Computed values

With SOGGA11, we obtain for Zr4Fe3RuCo16 (P-43m, cubic) (remark: doubtful: it includes the strain energy of another functional's geometry) an energy of mixing from ZrFeCo4 and ZrRuCo4 in the F-43m structure of 0.493 meV/atom.